Simulation summary

PET-OMAD-S (machine-learned potential) predicts that tetragonal Hg2InVAs4 [I-4] has a V/N of 26 Å^3/atom. PBEsol gives Zr6CN5 [P2/m] a D(E) averaged from about 0.4 eV below to about 0.4 eV above EF of 0.303 states/eV per atom. r2SCAN predicts that CsCl-type AuCd (+0.5% equibiaxial strain in (110)) has a ρ_calc of 13.50 g/cm^3, a nearest-neighbor distance averaged over all atoms of 2.904 Å, a minimum distance from Au to its nearest neighbors of 2.904 Å, a longest Au–neighbour distance in the first coordination sphere of 2.922 Å and a strain along the (110) plane normal of -0.449 %. When unstrained AuCd (trigonal, P31m) is measured, the density is 14.02 g/cm³ (298 K, X-ray density, X-ray diffraction). revPBE gives a sheet of BiCl3 (+1.6% uniaxial strain in its plane, at right angles to a shortest lattice vector, other dimensions held) a computed Eg^dir of 3.428 eV.